When TaCo$_3$ (I4/mmm) (on the lattice of TaIr3) is calculated with AM05, the density of states within about 0.2 eV of the Fermi level is 1.283 states/eV per atom, the spin polarisation near the Fermi level is -71.36 % and the largest spin moment on one atom is 1.223 μB.
We ran MACE-MPA-0 (machine-learned potential) on NiAg$_2$Cu$_2$Ir$_2$ (P1) (Cm order with 46% unlike pairs) and found that its volume is 14.3 Å³/atom.
When Ti4MoSi3 (Cmmm) (at 2 GPa) is calculated with PBEsol, the volume is 14.3 Å³/atom.
When HfZrTiNi$_4$As$_3$P (Pm) (+2% biaxial strain in the (001) plane) is calculated with r2SCAN-L (remark: doubtful: the average over energy may be far from the value at the Fermi level itself, and can even change the other way), the density of states within about 0.4 eV of the Fermi level is 0.415 states/eV per atom.
When V$_5$RuGe$_2$ (P$\bar{4}$m2) is calculated with MACE-MPA-0 (machine-learned potential), the lowest optical phonon at the zone centre (negative if imaginary) is 112.2 cm⁻¹.
When IrCu$_2$Al$_4$ (Cmmm) is calculated with PET-OMAD-S (machine-learned potential), the energy of formation is -0.47 eV/atom.
When RhPt5 (Cmmm) is calculated with r2SCAN, the energy of formation is -0.01 eV/atom.
When ordered Na$_{0.5}$Li$_{0.5}$ScS$_2$ (P3m1) is calculated with PBEsol, the hole mass (harmonic mean over directions) is 0.494 m_e.
When NbW$_2$Al$_6$ (C222) (at 6 GPa) is calculated with PBEsol, the computed band gap is 0.00 eV.
When MgY$_2$O$_4$ (Cmce) is calculated with PBEsol, the energy of formation is -3.30 eV/atom.
We ran SCAN on V2RhPt (P4/mmm) and found that its density of states within about 0.2 eV of the Fermi level is 0.852 states/eV per atom and its mean Fermi velocity is 4.152 10⁵ m/s.
We ran HSE06 on CaSnCl$_6$ (R$\bar{3}$) (on the lattice of CaTiCl6) and found that its computed smallest direct gap is 4.370 eV, its shear modulus (Hill average) is 13.55 GPa, its Young's modulus (Hill average) is 34.30 GPa, its elastic constant C11 is 38.80 GPa, its elastic constant C12 is 10.05 GPa and its elastic constant C13 is 19.80 GPa.
We ran HSE06 on D0c Pt$_3$Al and found that its density of states within about 0.4 eV of the Fermi level is 0.389 states/eV per atom.
When CaIrGaSn (Cmc2$_1$) (at 0.5 GPa) is calculated with r2SCAN, the density of states within about 0.2 eV of the Fermi level is 0.448 states/eV per atom.
We ran r2SCAN on Nb$_4$GaC$_2$P (P$\bar{6}$m2) and found that its volume is 14.1 Å³/atom.
We ran r2SCAN on ZnWN$_2$ (P6$_3$/mmc) and found that its elastic constant C13 is 130.9 GPa, its elastic constant C33 is 514.0 GPa, its elastic constant C44 is 65.43 GPa, its Poisson's ratio (Hill average) is 0.309, its longitudinal speed of sound in a polycrystal is 6.252 km/s and its transverse speed of sound in a polycrystal is 3.284 km/s.
We ran PBEsol on V$_3$Cr$_5$ (P4/mmm) (+1% biaxial strain in the (110) plane) and found that its density of states within about 0.2 eV of the Fermi level is 0.613 states/eV per atom, its energy relative to the unstrained cell is 2.530 meV/atom and its mean in-plane stress, positive in tension is 3.695 GPa.
We ran r2SCAN on Sc$_3$Co$_4$Si$_4$ (Immm) and found that its density of states within about 0.4 eV of the Fermi level is 0.679 states/eV per atom.
We ran r2SCAN on ordered HfTa$_{0.5}$Nb$_{0.5}$Cr$_4$ (P$\bar{4}$m2) and found that its elastic constant C33 is 328.7 GPa, its elastic constant C44 is 93.12 GPa, its Poisson's ratio (Hill average) is 0.333, its longitudinal speed of sound in a polycrystal is 5.765 km/s, its transverse speed of sound in a polycrystal is 2.883 km/s and its elastic Debye temperature is 398.1 K.
When MnFe$_2$Ga (P4/mmm) is calculated with r2SCAN (remark: not the ground state), the density of states within about 0.4 eV of the Fermi level is 0.678 states/eV per atom, the spin polarisation near the Fermi level is -6.84 % and the largest spin moment on one atom is 3.209 μB.
When W3S2Se4 (P3m1) is calculated with HSE06+D3, the lattice constant a is 3.223 Å, the lattice constant c is 19.98 Å, the density is 8.607 g/cm³, the mean distance to the nearest neighbour is 2.474 Å, the shortest distance from W to its first shell of neighbours is 2.409 Å and the longest distance from W to its first shell of neighbours is 2.507 Å.
When Ti$_4$IrCo (P4/mmm) is calculated with r2SCAN, the density of states within about 0.2 eV of the Fermi level is 0.548 states/eV per atom and the spin polarisation near the Fermi level is 4.36 %.
We ran SevenNet-l3i5 (machine-learned potential) on Ag$_3$AuSe$_2$ (R32) and found that its shear modulus (Hill average) is 7.19 GPa, its Young's modulus (Hill average) is 20.57 GPa, its elastic constant C11 is 55.36 GPa, its elastic constant C12 is 40.22 GPa, its elastic constant C13 is 38.66 GPa and its elastic constant C33 is 126.9 GPa.
When ordered Sn$_{0.5}$Ge$_{0.5}$AuP$_2$ (I$\bar{4}$2m) is calculated with rMS-RPBEl, the density of states within about 0.2 eV of the Fermi level is 0.372 states/eV per atom.